DFT results

compound	space group	method	result
K4CdBr6	R-3c	DFT (r2SCAN)	calculated widest gap in the density of states around E_F 3.892 eV; calculated HOMO-LUMO gap 3.892 eV
Ca₄RhAu₃	R3̄m, #166	DFT-PBEsol	D(E) averaged from about 0.4 eV below to about 0.4 eV above E_F 0.470 states/eV per atom